Computed values

Mo(N(CH3)2)4 adsorbed on Mo(110) precovered with 4.6 NH per nm², 1.75 nm² cell by RPBE//rev-vdW-DF2 (remark: the same calculation in rev-vdW-DF2 missed its lab check on clean surfaces; an adsorbed state may be short-lived) -> weakening of adsorption relative to the clean surface (positive if weaker) 0.96 eV
Ru(cyclo[CCHCHCHCH]) adsorbed on Ru(0001) precovered with 3.9 CN per nm², slab cell with a surface area of 1.02 nm² by RPBE//rev-vdW-DF2 (remark: the same calculation in rev-vdW-DF2 missed its lab check on clean surfaces; it binds differently on the clean surface) -> weakening of adsorption relative to the clean surface (positive if weaker) -0.28 eV
H2 on Cp-precovered Rh(111) (1.3 Cp/nm²), slab cell with a surface area of 1.57 nm² by optB88-vdW//rev-vdW-DF2 (remark: the same calculation in rev-vdW-DF2 missed its lab check on clean surfaces; it may split as it lands; the clean surface's cell may differ in width) -> weakening of adsorption relative to the clean surface (positive if weaker) 0.06 eV
O2 on (111)-oriented iridium with a preadsorbed MeCp density of 1.2 × 10¹⁴ cm⁻², slab cell with a surface area of 1.61 nm² by rev-vdW-DF2 (remark: this method missed its lab check on clean surfaces; the clean surface's cell may differ in width) -> weakening of adsorption relative to the clean surface (positive if weaker) -0.14 eV
adsorbed SiH3Cl on tetragonal MoSi2(112) (Si termination, 19.4 Mo/nm² preadsorbed), slab cell with a surface area of 1.24 nm² by RPBE//rev-vdW-DF2 (remark: the same calculation in rev-vdW-DF2 missed its lab check on clean surfaces; an adsorbed state may be short-lived; it may split as it lands; it binds differently on the clean surface) -> weakening of adsorption relative to the clean surface (positive if weaker) -0.44 eV